First-principles data

r2SCAN molecular dynamics predicts that the recoil ejection of HfCl from the surface of (001) face of monoclinic HfO$_2$, reconstructed while bare and then modified by replacing O with 2 Cl at 0.9 per nm² (one run with HfCl recoiling as a unit at an initial 20.65 eV along the outward normal, bound to the surface by 4 Hf–O bonds, its Hf starting 1.77 Å below the uppermost atom, 1.06 nm² supercell at 0 K) (remark: may be off, as the trajectory didn't conserve energy well) has an angle of its flight from the normal (as the HfClO2 comes clear) of 50 degrees, a kinetic energy of its lateral motion (as the HfClO2 comes clear) of 1.40 eV, a kinetic energy of its rotation and vibration (as the HfClO2 comes clear) of 0.45 eV, a kinetic energy of the slab (as the HfClO2 comes clear) of 3.49 eV and a largest displacement in the slab (as the HfClO2 comes clear) of 0.71 Å. r2SCAN molecular dynamics predicts that the recoil ejection of Br from the surface of initially bare Al(111), then modified (added Br: 4.8 per nm²) (kick along the outward normal to the Br atom, which has 1 Br-Al bond to the surface and is outermost, 0.83 nm² cell at 0 K, one trajectory after a recoil of 3.912 eV) has an angle of its flight from the normal (as the Br3Al comes clear) of 32 degrees, a kinetic energy of its lateral motion (as the Br3Al comes clear) of 0.10 eV, a kinetic energy of its rotation and vibration (as the Br3Al comes clear) of 1.54 eV, a kinetic energy of the slab (as the Br3Al comes clear) of 0.58 eV and a largest displacement in the slab (as the Br3Al comes clear) of 0.37 Å. r2SCAN molecular dynamics predicts that the recoil ejection of Si from the surface of H-terminated Si(111) (one H per surface Si) after addition of 1.7 HF per nm² (kick along the outward normal to the Si atom and not to its ligands, which has 1 Si-Si, 2 Si-F and 1 Si-H bonds to the surface or its ligands and lies 0.65 Å below the highest atom, 1.15 nm² cell at 0 K, one trajectory after a recoil of 5.19 eV) (remark: may be off, as the trajectory didn't conserve energy well) has an angle of its flight from the normal (as the SiHF2 comes clear) of 18 degrees, a kinetic energy of its lateral motion (as the SiHF2 comes clear) of 0.04 eV, a kinetic energy of its rotation and vibration (as the SiHF2 comes clear) of 1.63 eV, a kinetic energy of the slab (as the SiHF2 comes clear) of 0.17 eV and a largest displacement in the slab (as the SiHF2 comes clear) of 0.14 Å.